crystal  space group  theory  Em(V_I) along the lowest-barrier path [eV]
Pb₂InI₅  No. 140  r2SCAN+rVV10 (on a learned potential's structures, which DFT didn't relax again where its forces were small, with any size correction from that potential's own relaxations)  0.316
Na₂PbI₄  No. 65  r2SCAN+rVV10 (on a learned potential's structures, which DFT didn't relax again where its forces were small, with any size correction from that potential's own relaxations)  0.72